Calculated properties

[PBE0@PBE] monoclinic AlAgSSe (Cc): computed bandgap energy = 3.38 eV
[HSE06@PBE] tetragonal SnHf₂SiO₈ (I4̄m2): computed bandgap energy = 5.14 eV